Q: What does HSE06 give for the point defect Hg_In in ordered In0.8Al0.2As in No. 82 (1 in 16)?
A: The substitution energy E_sub is 1.58 eV.

Q: What does MACE-MPA-0 (machine-learned potential) give for La substituting for Ba in Ba2OsInO6 in Fm-3m (1 in 8) (remark: not the ground state)?
A: The substitution energy E_sub is -1.42 eV.

Q: What does AM05 give for the point defect S_P in As1 Au2 Ba4 P1 in No. 10 (1 in 4) (remark: doubtful: it includes the strain energy of another functional's geometry)?
A: The substitution energy E_sub is -2.09 eV.

Q: What does WC give for the point defect Pd_Al in beta1-Cu3Al (1 in 8) (remark: doubtful: it includes the strain energy of another functional's geometry)?
A: The substitution energy E_sub is 0.49 eV.

Task: estimate the PET-OMat-S (machine-learned potential) result for Ga substituting for Pt in PtPd2Ni9 in P4/mmm (1 in 4).
Answer: substitution energy E_sub -0.72 eV

Q: What does HSE06 give for Ge substituting for P (site 3 of 3) in In5GaP3As3 in Pmm2 (1 in 6) (remark: doubtful)?
A: The substitution energy E_sub is 1.66 eV.

Q: What does LDA give for the point defect Au_Ag (site 3 of 7) in Ag7 Al3 in No. 6 (1 in 28) (remark: doubtful: it includes the strain energy of another functional's geometry)?
A: The substitution energy E_sub is -0.31 eV.

Q: What does r²SCAN give for the point defect Ge_Ga (9-fold site) in Ga5 Mn1 in No. 140 (1 in 20)?
A: The substitution energy E_sub is 0.17 eV.